Calculated properties

compound, space group, theory, result
InLiK2P2, Ibam, r²SCAN+rVV10, d_NN(In–P) 2.62 Å; d_NN(Li–P) 2.69 Å; d_NN(K–P) 3.30 Å
NiNa4SeO6, C2, r²SCAN+U, d_NN(Se–O) 1.83 Å; d_NN(Ni–O) 2.11 Å; d_NN(Na–O) 2.24 Å
Mo2W, P-1, r²SCAN, d_NN(Mo–Mo) 2.73 Å; d_NN(W–Mo) 2.73 Å
Ca5Ge2As2, Cmce, r²SCAN+rVV10, d_NN(Ge–Ge) 2.42 Å; d_NN(Ca–As) 2.96 Å
C5H5O2N3, P2_1/m, r²SCAN+rVV10, d_NN(C–H) 1.08 Å; d_NN(C–O) 1.21 Å; d_NN(C–N) 1.38 Å
Ga2Ru3La, P6/mmm, r²SCAN, d_NN(Ru–Ga) 2.57 Å; d_NN(La–Ga) 3.18 Å
Pt6MnMg5, Immm, r²SCAN, d_NN(Mg–Pt) 2.71 Å; d_NN(Mn–Pt) 2.71 Å
Rh3SmSi2, P6/mmm, r²SCAN, d_NN(Rh–Si) 2.42 Å; d_NN(Sm–Si) 3.20 Å
In2NaK3Br6, C2/m, r²SCAN+rVV10, d_NN(Na–Br) 3.07 Å; d_NN(K–Br) 3.20 Å; d_NN(In–Br) 3.26 Å
MoRb2Br5Cl, Fmm2, r²SCAN+U+rVV10, d_NN(Mo–Cl) 2.38 Å; d_NN(Mo–Br) 2.53 Å; d_NN(Rb–Br) 3.59 Å
SrRa5O6, C2/m, r²SCAN, d_NN(Sr–O) 2.67 Å; d_NN(Ra–O) 2.77 Å
Ru3V2Nb, P4/mmm, r²SCAN, d_NN(V–Ru) 2.49 Å; d_NN(Nb–Ru) 2.89 Å
NiZnLa2O6, R-3, r²SCAN+U, d_NN(Ni–O) 1.88 Å; d_NN(Zn–O) 2.03 Å; d_NN(La–O) 2.44 Å
LiTlHfF6, P-31c, r²SCAN, d_NN(Hf–F) 2.00 Å; d_NN(Li–F) 2.04 Å; d_NN(Tl–F) 2.81 Å
Li5MoBr8, Cmmm, r²SCAN+U, d_NN(Mo–Br) 2.63 Å; d_NN(Li–Br) 2.65 Å
ScMg8Pd6, R-3, r²SCAN, d_NN(Sc–Pd) 2.69 Å; d_NN(Mg–Pd) 2.70 Å
CdNd2Ge2, P4/mbm, r²SCAN, d_NN(Ge–Ge) 2.51 Å; d_NN(Cd–Ge) 2.99 Å; d_NN(Nd–Ge) 3.05 Å
Cs4MnSb2Br12, R-3m, r²SCAN+U+rVV10, d_NN(Sb–Br) 2.65 Å; d_NN(Mn–Br) 2.66 Å; d_NN(Cs–Br) 3.84 Å
TiHf3As2P2, P3m1, r²SCAN, d_NN(Ti–P) 2.46 Å; d_NN(Hf–P) 2.56 Å; d_NN(Ti–As) 2.67 Å; d_NN(Hf–As) 2.74 Å
In5CuSe8, P-42m, r²SCAN+rVV10, d_NN(Cu–Se) 2.43 Å; d_NN(In–Se) 2.56 Å
La2BaF8, C2/m, r²SCAN, d_NN(La–F) 2.38 Å; d_NN(Ba–F) 2.70 Å
NpRb2F8, I4/mmm, r²SCAN, d_NN(Np–F) 2.12 Å; d_NN(Rb–F) 2.86 Å
Pd5Ba2B4, C2/m, r²SCAN, d_NN(B–B) 1.65 Å; d_NN(Pd–B) 2.18 Å; d_NN(Ba–B) 3.19 Å
ZnCuSr, C2/m, r²SCAN, d_NN(Cu–Zn) 2.54 Å; d_NN(Sr–Cu) 3.11 Å